## Ca2ThSiN4 (space group I-42d)
DFT-r2SCAN results
enthalpy of formation: -1.40 eV per atom

## SrPtIn (space group Pnma, No. 62)
DFT-r2SCAN results
enthalpy of formation: -0.88 eV per atom

## La3Ru (space group I-42m, No. 121)
DFT-r2SCAN results
enthalpy of formation: -0.16 eV per atom

## CAs2O5 (space group P212121)
r2SCAN+rVV10 results
enthalpy of formation: -1.29 eV per atom

## LiCa2CuBi4 (space group P-4m2, No. 115)
r2SCAN+rVV10 results
enthalpy of formation: -0.52 eV per atom

## LuWSe2Br3 (space group C2)
r2SCAN+rVV10 results
enthalpy of formation: -1.42 eV per atom

## Zr3TeSe3 (space group P63/m)
DFT-r2SCAN results
enthalpy of formation: -1.37 eV per atom

## sudovikovite (PtSe2)
r2SCAN+D4 results
enthalpy of formation: -0.45 eV per atom

## Ba2BiPaO6 (space group R-3)
DFT-r2SCAN results
enthalpy of formation: -2.97 eV per atom

## K3Pd7B2 (space group R-3m, No. 166)
DFT-r2SCAN results
enthalpy of formation: -0.23 eV per atom

## Ca2CuZn (space group Amm2, No. 38)
DFT-r2SCAN results
enthalpy of formation: -0.18 eV per atom

## Cs2LuF5 (space group Amm2, No. 38)
DFT-r2SCAN results
enthalpy of formation: -3.63 eV per atom

## RbCl5 (space group Fmm2, No. 42)
r2SCAN+rVV10 results
enthalpy of formation: -0.90 eV per atom

## Bi8GaB23S48 (space group P1, No. 1)
r2SCAN+rVV10 results
enthalpy of formation: -0.45 eV per atom

## SbOF (space group P212121)
r2SCAN+rVV10 results
enthalpy of formation: -1.92 eV per atom

## CaMgAl (space group Imma)
DFT-PBEsol results
enthalpy of formation: -0.20 eV per atom